DFT results

Q: What does PBEsol ΔSCF on r2SCAN+rVV10 geometries give for a Cl atom (bonded to Si, and to Ru of the surface) of intact adsorbed SiH3Cl on clean RuAl(110) slab (surface coverage 1.00 nm⁻²) (remark: not checked against measurements; at best metastable, as a reacted form is lower)?
A: The Cl 2p3/2 BE shift (after adding the work function of the surface without adsorbates, reference: Cl attached to Si in SiH$_{3}$Cl vapor) is -1.29 eV.

Q: What does HSE06 ΔSCF on r2SCAN+rVV10 geometries give for a Cl atom (in C2H6ClSi; bonded to Si, and to Ga of the surface) of reacted SiMe3Cl (split into C2H6ClSi (on Ga and N) and CH3 (on Ga)) on bare GaN(10-10) (coverage 1.01 per nm²) (remark: not checked against measurements; other products may be lower)?
A: The Cl 2p3/2 XPS chemical shift from Cl bound to Si in gas-phase chlorotrimethylsilane (TMSCl) is -0.08 eV.

Q: What does PBEsol ΔSCF on r2SCAN+rVV10 geometries give for a Cl atom (bonded to Si; one of 2 alike) of intact adsorbed SiCl4 on β-Si$_{3}$N$_{4}$(0001) termination carrying 6.0 NH$_{2}$ + 6.0 NH per nm² (surface coverage 0.67 nm⁻²) (remark: not checked against measurements)?
A: The ΔE$_{B}$(Cl 2p3/2) relative to Si-bonded Cl in SiCl$_{4}$ gas is -3.11 eV.

Q: What does RPBE ΔSCF on r2SCAN+rVV10 geometries give for a Cl atom (bonded to Al, and to Al of the surface; one of 2 alike) of intact adsorbed AlMeCl2 on clean NiAl(110) slab (surface coverage 1.08 nm⁻²) (remark: not checked against measurements)?
A: The core-level Cl 2p3/2 binding-energy shift (relative to Cl bonded to Al in gaseous AlMeCl2, after adding the adsorbate-free surface's work function) is -2.30 eV.

Q: What does PBEsol ΔSCF on r2SCAN+rVV10 geometries give for a Cl atom (in Cl3Zr; bonded to Zr) of reacted ZrCl4 (split into Cl3Zr (on Co and Si) and Cl (on Co and Si)) on bare CoSi2(111), ending in a Si-Co-Si trilayer (coverage 0.91 per nm²) (remark: not checked against measurements; other products may be lower)?
A: The Cl 2p3/2 BE shift (after adding the work function of the surface without adsorbates, reference: Cl attached to Zr in ZrCl$_{4}$ vapor) is -2.64 eV.

Task: estimate the PBEsol ΔSCF on r2SCAN+rVV10 geometries result for a Cl atom (in Cl3MoO; bonded to Mo; one of 3 alike) of the adsorbed product of the step O-H* + MoOCl4 → O-MoOCl3* + HCl on α-cristobalite SiO2(101) with 4.9 single silanols per nm² (coverage 0.61 per nm²) (remark: not checked against measurements; the product may have lower forms; less sure, as electrons probably drifted into a level that the hole pulls down).
Answer: ΔE$_{B}$(Cl 2p3/2) relative to Mo-bonded Cl in MoOCl$_{4}$ gas -0.58 eV

Task: estimate the r2SCAN ΔSCF on r2SCAN+rVV10 geometries result for a Cl atom (bonded to Ta; Cl-Ta 2.36 Å) of intact adsorbed TaCl5 on bare, unpassivated (0001) surface of the α polymorph of Al$_{2}$O$_{3}$ (surface coverage 0.73 nm⁻²) (remark: not checked against measurements).
Answer: Cl 2p3/2 core-level shift relative to Cl bonded to Ta in gas-phase TaCl$_{5}$ (heavy-atom neighbor at 2.32 Å) -2.13 eV, initial-state part of the Cl 2p3/2 shift (relative to Cl bonded to Ta in gaseous TaCl5, 2.32 Å from its heavy neighbour) -1.05 eV and final-state (screening) part of the Cl 2p3/2 shift (relative to Cl bonded to Ta in gaseous TaCl5, 2.32 Å from its heavy neighbour) -1.08 eV

Task: estimate the RPBE ΔSCF on r2SCAN+rVV10 geometries result for a Cl atom (in Cl3Si; bonded to Si, and to Ni of the surface) of reacted SiCl4 (split into Cl3Si (on Ni and Si) and Cl (on Si)) on bare Pnma-NiSi(010) (shortest cell edge along b) (surface coverage 0.89 nm⁻²) (remark: not checked against measurements; the thin slab distorts; the surface is metastable, as it has a lower form; other products may be lower).
Answer: Cl 2p3/2 BE shift (after adding the work function of the surface without adsorbates, reference: Cl attached to Si in SiCl$_{4}$ vapor) -2.55 eV

Task: estimate the PBEsol ΔSCF on r2SCAN+rVV10 geometries result for a Cl atom (bonded to Al, and to Cu of the surface) of intact adsorbed AlMe2Cl on pristine Cu(111) (surface coverage 1.14 nm⁻²) (remark: not checked against measurements).
Answer: core-level Cl 2p3/2 binding-energy shift (relative to Cl bonded to Al in gaseous AlMe2Cl, after adding the adsorbate-free surface's work function) -1.96 eV

Task: estimate the RPBE ΔSCF on r2SCAN+rVV10 geometries result for a Cl atom (bonded to In) of intact adsorbed InCl3 on Ru(0001), with a quarter layer of O in hcp hollows (2×2) (coverage 0.99 per nm²) (remark: not checked against measurements; partly dissociated, with a bond stretched by over 18%; at best metastable, as a reacted form is lower).
Answer: Cl 2p3/2 BE shift (after adding the work function of the surface without adsorbates, reference: Cl attached to In in InCl$_{3}$ vapor) -2.89 eV

Task: estimate the RPBE ΔSCF on r2SCAN+rVV10 geometries result for a Cl atom (bonded to Ir of the surface) of reacted WCl6 (split into Cl5W (on Ir and O) and Cl (on Ir)) on O-covered Ir(111) (0.25 ML, fcc sites, 2×2) (surface coverage 0.98 nm⁻²) (remark: not checked against measurements; other products may be lower).
Answer: Cl 2p3/2 BE shift (after adding the work function of the surface without adsorbates, reference: Cl attached to W in WCl$_{6}$ vapor) -3.13 eV

Q: What does r2SCAN ΔSCF on r2SCAN+rVV10 geometries give for a Cl atom (bonded to Al, and to Si of the surface; one of 2 alike) of intact adsorbed AlMeCl2 on clean Si(100)-p(2×2) surface with asymmetric dimers (surface coverage 0.85 nm⁻²) (remark: not checked against measurements; at best metastable, as a reacted form is lower)?
A: The core-level Cl 2p3/2 binding-energy shift (relative to Cl bonded to Al in gaseous AlMeCl2) is -1.04 eV, the initial-state part of the Cl 2p3/2 shift (relative to Cl bonded to Al in gaseous AlMeCl2) is 1.48 eV and the final-state (screening) part of the Cl 2p3/2 shift (relative to Cl bonded to Al in gaseous AlMeCl2) is -2.52 eV.

Q: What does PBEsol ΔSCF on r2SCAN+rVV10 geometries give for a Cl atom (bonded to Ti, and to Mo of the surface; one of 2 alike) of intact adsorbed TiCl4 on pristine Mo(110) (surface coverage 0.89 nm⁻²) (remark: not checked against measurements; partly dissociated, with a bond stretched by over 18%; at best metastable, as a reacted form is lower)?
A: The Cl 2p3/2 BE shift (after adding the work function of the surface without adsorbates, reference: Cl attached to Ti in TiCl$_{4}$ vapor) is -2.35 eV.

Task: estimate the HSE06 ΔSCF on r2SCAN+rVV10 geometries result for a Cl atom (in Cl3Hf; bonded to Hf; accepting an H bond from O; one of 3 alike) of the adsorbed product of the step O-H* + HfCl4 → O-HfCl3* + HCl on hydroxylated MgO(111) substrate with 13.1 × 10¹⁴ bridging OH groups/cm² (surface coverage 1.09 nm⁻²) (remark: not checked against measurements; the product may have lower forms).
Answer: ΔE$_{B}$(Cl 2p3/2) relative to Hf-bonded Cl in HfCl$_{4}$ gas -4.86 eV

Q: What does PBEsol ΔSCF on r2SCAN+rVV10 geometries give for a Cl atom (in Cl3Hf; bonded to Hf, and to Hf of the surface; accepting an H bond from N) of the adsorbed product of the step N-H* + HfCl4 → N-HfCl3* + HCl on aminated monoclinic HfO2(001), with 3.8 bridging NH2 and 3.8 bridging OH per nm² (coverage 0.95 per nm²) (remark: not checked against measurements; the surface is metastable, as it has a lower form; the product may have lower forms)?
A: The ΔE$_{B}$(Cl 2p3/2) relative to Hf-bonded Cl in HfCl$_{4}$ gas is -3.00 eV.

Q: What does r2SCAN ΔSCF on r2SCAN+rVV10 geometries give for a Cl atom (in Cl4Mo; bonded to Mo, and to Al of the surface; one of 2 alike) of the adsorbed product of the step MoCl5 → MoCl4* + Cl* on pristine Al(111) (surface coverage 0.91 nm⁻²) (remark: not checked against measurements; the product may have lower forms)?
A: The Cl 2p3/2 BE shift (after adding the work function of the surface without adsorbates, reference: Cl attached to H in HCl vapor) is -4.40 eV, the initial-state contribution to the chlorine 2p3/2 chemical shift from chlorine bonded to hydrogen in HCl vapour, corrected by adding the adsorbate-free substrate's work function is -0.43 eV and the final-state relaxation contribution to the Cl 2p3/2 chemical shift from chlorine bonded to hydrogen in the free HCl molecule, vacuum-referenced by adding the adsorbate-free surface's work function is -3.97 eV.

Task: estimate the RPBE ΔSCF on r2SCAN+rVV10 geometries result for a Cl atom (bonded to Si) of intact adsorbed SiCl4 on bare Rh(111) (coverage 1.01 per nm²) (remark: not checked against measurements; at best metastable, as a reacted form is lower; a charge-transfer final state, so the main line may lie higher).
Answer: Cl 2p3/2 BE shift (after adding the work function of the surface without adsorbates, reference: Cl attached to Si in SiCl$_{4}$ vapor) -1.06 eV

Q: What does PBEsol ΔSCF on r2SCAN+rVV10 geometries give for a Cl atom (bonded to Al of the surface) of reacted SiCl4 (split into Cl3Si (on Al and N) and Cl (on Al)) on clean AlN(10$\bar{1}$0) slab (surface coverage 1.08 nm⁻²) (remark: not checked against measurements; other products may be lower)?
A: The ΔE$_{B}$(Cl 2p3/2) relative to Si-bonded Cl in SiCl$_{4}$ gas is -3.08 eV.

Q: What does HSE06 ΔSCF on r2SCAN+rVV10 geometries give for a Cl atom (bonded to Zr of the surface; accepting an H bond from O) of reacted Si(nPr)Cl3 (split into C3H7Cl2Si (on O and Zr) and Cl (on Zr)) on hydroxylated m-ZrO$_{2}$($\bar{1}$11) at a bridging OH coverage of 4.5 nm⁻² (surface coverage 0.75 nm⁻²) (remark: not checked against measurements; other products may be lower)?
A: The core-level Cl 2p3/2 binding-energy shift (relative to Cl bonded to Si in gaseous Si(nPr)Cl3) is -3.86 eV.

Task: estimate the RPBE ΔSCF on r2SCAN+rVV10 geometries result for a Cl atom (bonded to Si, and to W of the surface; one of 3 alike) of intact adsorbed SiHCl3 on pristine W(110) (surface coverage 0.88 nm⁻²) (remark: not checked against measurements; at best metastable, as a reacted form is lower).
Answer: Cl 2p3/2 BE shift (after adding the work function of the surface without adsorbates, reference: Cl attached to Si in SiHCl$_{3}$ vapor) -1.10 eV

Task: estimate the HSE06 ΔSCF on r2SCAN+rVV10 geometries result for a Cl atom (bonded to 3 Zn of the surface) of the adsorbed product of the step MoO2Cl* → MoO2* + Cl* (earlier: MoO2Cl2 dissociates at its bond to Cl) on pristine (10$\bar{1}$0)-oriented slab of wurtzite-phase ZnO (surface coverage 0.75 nm⁻²) (remark: not checked against measurements; the product may have lower forms).
Answer: ΔE$_{B}$(Cl 2p3/2) relative to Mo-bonded Cl in MoO$_{2}$Cl$_{2}$ gas -2.12 eV

Task: estimate the PBEsol ΔSCF on r2SCAN+rVV10 geometries result for a Cl atom (bonded to Si; Cl-Si 2.05 Å; one of 2 alike) of intact adsorbed Si2Cl6 on bare C54-TiSi2(001) (coverage 0.64 per nm²) (remark: not checked against measurements; the thin slab distorts; the surface is metastable, as it has a lower form; partly dissociated, with a bond stretched by over 18%; at best metastable, as a reacted form is lower; a bond of the surface opens; a charge-transfer final state, so the main line may lie higher).
Answer: Cl 2p3/2 BE shift (after adding the work function of the surface without adsorbates, reference: Cl attached to Si in Si$_{2}$Cl$_{6}$ vapor) -2.76 eV